Simulation summary

Formula; Symmetry; Case; Method; Remark; Effective mass of electrons [m0]
C6H8O4; P1; +1.2% biaxial strain in the (010) plane; rVV10; doubtful; 2.73
Ga2ScAlO6; C2/m; -; WC; -; 0.34